r2SCAN on HSE06 geometries gives substitutional C on the O site (C(O)) in ordered Hf0.5Zr0.5O2 (#7) (polar orthorhombic phase, Hf and Zr in alternate (001) planes, charge +1, spin 1/2, on the O site with 2 Hf and 2 Zr at a mean 2.19 Å, about C1 symmetry, nucleus: Zr with 7 O at 2.04 to 2.27 Å, 4.52 Å from the atom with the most spin) (remark: this charge is never the stable one; the isotropic part lacks core polarization; in a test radical the isotropic part was over 25% off the all-electron value) a ⁹¹Zr anisotropic hyperfine coupling constant b (A∥ = a + 2b) of -1.10 MHz.

HSE06 gives the F–H complex (F(i)–H(i)) in m-zirconium(IV) oxide (charge -1, spin 1/2, about C1 symmetry, nucleus: Zr with 7 O at 2.05 to 2.28 Å, 5.74 Å from the atom with the most spin) (remark: hardly checked against measurements for such a metal; this charge is never the stable one; the orbital term is left out, and may be large; the isotropic part lacks core polarization) a ⁹¹Zr anisotropic hyperfine coupling constant b (A∥ = a + 2b) of 0.31 MHz.